Computed values

When cadmium substituting for copper (site 1 of 3) in Pt3Cu5 intermetallic [Cmmm] (1 in 20) is calculated with EV93, the density of electronic states g(E) within roughly 0.4 eV on either side of the Fermi level is 0.649 states/eV per atom.